- Al₃InGe₄O₁₄ (space group #166): HSE06 V/N 9.5 A^3/atom
- Cs₂CdGeO₄ (space group #82): HSE06 V/N 19.8 A^3/atom